Calculations on G-type lanthanum disilicate with DFT-r2SCAN yield a volumetric mass density of 4.69 g cm⁻³, an E_compound − E_competing phases of 5 meV atom⁻¹ and a crystal binding energy relative to isolated atoms of 6.86 eV/atom. Measurements on it find a density of 4.85 g/cm³ (monoclinic).